Computed values

| compound | space group | case | theory | nearest-neighbour Er–Ge distance, charge state +1 [Å] | Er displacement from the ideal lattice site, charge state +1 [Å] | nearest-neighbour Er–Si distance, charge state 0 [Å] | Er displacement from the ideal lattice site, charge state 0 [Å] | nearest-neighbour Er–Si distance, charge state -1 [Å] | Er displacement from the ideal lattice site, charge state -1 [Å] |
|---|---|---|---|---|---|---|---|---|---|
| GeSi3 | #115 | point defect Er_Si, ordered alloy, 2g site coordinated by 2 Si and 2 Ge, mean distance 2.38 Å | HSE | 2.69 | 0.90 | 2.64 | 1.45 | 2.80 | 0.91 |